Computed values

Calculations on a nitrogen–silicon divacancy (V(N)–V(Si)) in β-trisilicon tetranitride (3-fold Si-coordinated N site, mean distance 1.73 Å, total magnetic moment 1 μB for q = -2 and 0 μB for q = -3) with DFT (r2SCAN) (remark: one charge is never the lowest (negative U); such values missed their lab check) yield a relaxation energy (charge -2, from the geometry of charge -3) of 0.52 eV, a Huang Rhys factor (charge -2, from the geometry of charge -3) of 8.1, an effective phonon energy (charge -2, along the -2/-3 configuration coordinate) of 47 meV, a relaxation energy (charge -3, from the geometry of charge -2) of 0.68 eV, a Huang Rhys factor (charge -3, from the geometry of charge -2) of 10 and an effective phonon energy (charge -3, along the -2/-3 configuration coordinate) of 55 meV.
With HISS, we obtain for the S–Sn complex (S(Si)–Sn(Si)) in elemental silicon (Si) (total magnetic moment 1 μB for q = +1 and 0 μB for q = 0) (remark: such values missed their lab check) a relaxation energy (charge +1, from the geometry of charge 0) of 0.02 eV, a Huang Rhys factor (charge +1, from the geometry of charge 0) of 0.51, an effective phonon energy (charge +1, along the +1/0 configuration coordinate) of 34 meV, a relaxation energy (charge 0, from the geometry of charge +1) of 0.02 eV, a Huang Rhys factor (charge 0, from the geometry of charge +1) of 0.49 and an effective phonon energy (charge 0, along the +1/0 configuration coordinate) of 33 meV.
With hybrid DFT (HSE06), we obtain for interstitial H next to interstitial H in monoclinic HfO2 in P21/c (net spin 0 μB at charge +2 and 1 μB at charge +1) (remark: one charge is never the lowest (negative U); the pair isn't bound at some charges; such values missed their lab check) a relaxation energy (charge +2, from the geometry of charge +1) of 0.97 eV, a Huang Rhys factor (charge +2, from the geometry of charge +1) of 24, an effective phonon energy (charge +2, along the +2/+1 configuration coordinate) of 34 meV and an effective phonon energy (charge +1, along the +2/+1 configuration coordinate) of 29 meV.
Calculations on C on O's site in alpha-quartz SiO2 in P3221 (net spin 0 μB at charge +2 and 1 μB at charge +1) with DD-r2SCAN (remark: one charge is never the lowest (negative U); such values missed their lab check) yield a relaxation energy (charge +2, from the geometry of charge +1) of 1.66 eV, a Huang Rhys factor (charge +2, from the geometry of charge +1) of 24, an effective phonon energy (charge +2, along the +2/+1 configuration coordinate) of 63 meV, a relaxation energy (charge +1, from the geometry of charge +2) of 1.66 eV, a Huang Rhys factor (charge +1, from the geometry of charge +2) of 23 and an effective phonon energy (charge +1, along the +2/+1 configuration coordinate) of 64 meV.
Calculations on a substitutional W impurity at the Ga site in beta-gallia in No. 12 (6-fold O-coordinated Ga site, mean distance 2.00 Å, total magnetic moment 1 μB for q = +2 and 2 μB for q = +1) with DD-r2SCAN (remark: such values missed their lab check) yield a relaxation energy (charge +2, from the geometry of charge +1) of 1.08 eV, a Huang Rhys factor (charge +2, from the geometry of charge +1) of 20, an effective phonon energy (charge +2, along the +2/+1 configuration coordinate) of 47 meV, a relaxation energy (charge +1, from the geometry of charge +2) of 1.09 eV, a Huang Rhys factor (charge +1, from the geometry of charge +2) of 21 and an effective phonon energy (charge +1, along the +2/+1 configuration coordinate) of 46 meV.
With HISS, we obtain for a substitutional Be impurity at the Si site in 4H-carborundum (at the h site of Si, total magnetic moment 1 μ_B for q = -1 and 0 μ_B for q = -2) (remark: such values missed their lab check) a relaxation energy (charge -1, from the geometry of charge -2) of 0.73 eV, a Huang Rhys factor (charge -1, from the geometry of charge -2) of 12, an effective phonon energy (charge -1, along the -1/-2 configuration coordinate) of 56 meV, a relaxation energy (charge -2, from the geometry of charge -1) of 0.90 eV, a Huang Rhys factor (charge -2, from the geometry of charge -1) of 12 and an effective phonon energy (charge -2, along the -1/-2 configuration coordinate) of 74 meV.
With DFT (r2SCAN), we obtain for the Si–vacancy complex (Si(Ga)–V(O)) in indium gallium zinc oxide (InGaZnO4) in No. 10 (cation-ordered structure, O site coordinated by 1 Ga + 3 In, average distance 2.15 Å, total magnetic moment 1 μB for q = +2 and 0 μB for q = +1, metastable configuration for q = +1) (remark: one charge is never the lowest (negative U); the pair isn't bound at some charges; such values missed their lab check) a relaxation energy (charge +2, from the geometry of charge +1) of 0.77 eV, a Huang Rhys factor (charge +2, from the geometry of charge +1) of 37, an effective phonon energy (charge +2, along the +2/+1 configuration coordinate) of 15 meV, an effective phonon energy (charge +1, along the +2/+1 configuration coordinate) of 17 meV and an emission width at 0 K (hole capture at charge +1) of 0.42 eV.
With hybrid DFT (HSE06), we obtain for Ga on N's site in wurtzite GaN in P63mc (net spin 1 μB at charge -1 and 0 μB at charge -2) (remark: such values missed their lab check) a relaxation energy (charge -1, from the geometry of charge -2) of 0.52 eV, a Huang Rhys factor (charge -1, from the geometry of charge -2) of 14, an effective phonon energy (charge -1, along the -1/-2 configuration coordinate) of 31 meV, a relaxation energy (charge -2, from the geometry of charge -1) of 0.52 eV, a Huang Rhys factor (charge -2, from the geometry of charge -1) of 14 and an effective phonon energy (charge -2, along the -1/-2 configuration coordinate) of 31 meV.
With DD-r2SCAN, we obtain for a substitutional Te impurity at the O site in monoclinic zirconium oxide (at the O site with 4 Zr neighbors (average distance 2.21 Å), spin moment 1 μB in the +5 charge state and 0 μB in the +4 charge state, with the +5 charge state in a metastable structure) (remark: it has rearranged away from the named sites; one charge is never the lowest (negative U); an unsure charge correction; such values missed their lab check) a relaxation energy (charge +5, from the geometry of charge +4) of 0.92 eV, a Huang Rhys factor (charge +5, from the geometry of charge +4) of 29, an effective phonon energy (charge +5, along the +5/+4 configuration coordinate) of 25 meV, a relaxation energy (charge +4, from the geometry of charge +5) of 1.14 eV, a Huang Rhys factor (charge +4, from the geometry of charge +5) of 36 and an effective phonon energy (charge +4, along the +5/+4 configuration coordinate) of 26 meV.
With HISS, we obtain for Ca on Al's site in α-Al2O3 in R-3c (net spin 1 μB at charge 0 and 0 μB at charge -1) (remark: such values missed their lab check) a relaxation energy (charge 0, from the geometry of charge -1) of 1.38 eV, a Huang Rhys factor (charge 0, from the geometry of charge -1) of 21, an effective phonon energy (charge 0, along the 0/-1 configuration coordinate) of 57 meV, a relaxation energy (charge -1, from the geometry of charge 0) of 1.91 eV, a Huang Rhys factor (charge -1, from the geometry of charge 0) of 27 and an effective phonon energy (charge -1, along the 0/-1 configuration coordinate) of 65 meV.
Calculations on W on Hf's site in HfZrO4 in Pc (net spin 3 μB at charge -1 and 2 μB at charge -2) with DFT (r2SCAN) (remark: one charge is never the lowest (negative U); such values missed their lab check) yield a relaxation energy (charge -1, from the geometry of charge -2) of 1.18 eV, a Huang Rhys factor (charge -1, from the geometry of charge -2) of 45, an effective phonon energy (charge -1, along the -1/-2 configuration coordinate) of 22 meV and an effective phonon energy (charge -2, along the -1/-2 configuration coordinate) of 22 meV.
With DFT (r2SCAN), we obtain for a substitutional Si impurity at the N site in aluminium nitride (AlN) (total magnetic moment 2 μB for q = +3 and 3 μB for q = +2) (remark: one charge is never the lowest (negative U); the spin is unsure; a lower electronic state was found; such values missed their lab check) a relaxation energy (charge +3, from the geometry of charge +2) of 1.27 eV and a relaxation energy (charge +2, from the geometry of charge +3) of 2.28 eV.